{"compound": "W₂AlC", "space_group": "P6₃/mmc", "system": "+3.38% shear strain between [11-20] and [0001]", "method": "r2SCAN+rVV10", "density of states within about 0.2 eV of the Fermi level [states/eV per atom]": 0.598}
{"compound": "C18H10Cl2P2O4", "space_group": "P21/c", "method": "TASK", "calculated band gap [eV]": 0.00}
{"compound": "TiSi₂O₆", "space_group": "C2", "system": "+2.4% uniaxial strain along [010]", "method": "PBEsol", "hole mass (harmonic mean over directions) [m_e]": 2.651, "energy relative to the unstrained cell [meV/atom]": 1.208, "uniaxial stress, positive in tension [GPa]": 1.087}
{"compound": "cubic double perovskite Ba₂BiTaO₆", "system": "at 5 GPa", "method": "MVS", "remark": "doubtful", "mean electron effective mass [m_e]": 0.95}
{"compound": "Mg₃BN₃ (magnesium boron nitride)", "space_group": "P4/mmm", "method": "vdW-DF2", "bulk modulus [GPa]": 112}
{"compound": "Bi₂SiN₂O₂", "space_group": "P3̄m1", "method": "HSEsol", "remark": "doubtful", "mean electron effective mass [m_e]": 4.06}
{"compound": "Co₃Ni₂Cu₂", "space_group": "C2/m", "method": "PBEsol+DMFT", "largest lasting moment of a d shell in the paramagnet [μB]": 0.932, "largest instantaneous moment of a d shell [μB]": 1.638, "mass enhancement of the quasiparticles": 2.325}
{"compound": "CaBiO2Br", "space_group": "C2/m", "method": "MACE-MPA-0 (machine-learned potential)", "remark": "without LO-TO splitting", "highest zone-center phonon frequency [cm-1]": 537}